Within GGA-PBEsol, BeZnTe2 (Pmn21) is found to have a calculated minimum direct band gap of 1.773 eV.
Within MACE-MPA-0 (machine-learned potential), Hf₃Si₂ (No. 127) (biaxial ε∥ = -2%, (110) plane) (remark: without LO-TO splitting) is found to have a highest Γ-point phonon frequency of 376 1/cm.
Within HSE, Ta₂Ti (No. 139) is found to have a calculated band-gap energy of 0.00 eV.
HfO₂ (No. 61) was studied in r²SCAN, where its lowest zone-center optical phonon frequency (negative if imaginary) equals 79.46 1/cm, its ε∞ (isotropic average) equals 4.160 and its polarization-averaged long-wavelength refractive index equals 2.039. When HfO2 (phase not stated) is measured, the electronic permittivity is 4 (refractive index squared) and the refractive index is 2.08 (at 600 nm, 298 K).
Within RS-DDH, AgNO3 (P21212) is found to have a calculated minimum direct band gap of 4.242 eV.
Sc2ZnO4 (R3m) (at 4 GPa) was studied in r²SCAN, where its cell parameter a equals 3.350 angstrom, its unit cell dimension c equals 25.79 angstrom, its ρ_calc equals 4.357 g cm⁻³, its average distance from each atom to its closest neighbor equals 1.997 angstrom, its d_min(O–first shell) equals 1.934 angstrom and its maximum distance from O to its first-shell neighbors equals 2.167 angstrom.
Within HSE, NbSi5C6 (P3m1) is found to have a N(E) within ~0.4 eV of EF of 0.155 states/eV per atom.
Within GGA-PBEsol, Ti₃WCN₃ (No. 123) is found to have an E_form of -1.33 eV per atom.
Ta₂W₄Nb (No. 166) was studied in SOGGA, where its calculated band-gap energy equals 0.00 eV.
LiTaIrIn (No. 216) was studied in vdW-DF-cx, where its average volume per atom equals 15.8 A^3/atom.
Ti2Pd2Ni2InAl (P-4m2) was studied in BEEF-vdW, where its N(E) within ~0.2 eV of EF equals 0.850 states/eV per atom.
Within sX-LDA, ZnIn₄Sb₄S (No. 160) is found to have a calculated band-gap energy of 0.00 eV.
Within r²SCAN, ordered InAs₀.₈Sb₀.₂ (No. 160) is found to have an average volume per atom of 29.8 A^3/atom.
MgIrGa (No. 107) (+2% biaxial strain in (001), no Poisson relaxation) was studied in r²SCAN, where its average distance from each atom to its closest neighbor equals 2.664 angstrom and its d_min(Ga–first shell) equals 2.607 angstrom.
SnAs (No. 194) was studied in r²SCAN, where its average volume per atom equals 24.2 A^3/atom.
MgO2 (Pa-3) (-1% biaxial strain in the (001) plane) was studied in r²SCAN, where its strain energy per atom equals 2.109 meV/atom and its avg. in-plane stress (+ = tension) equals -3.224 GPa.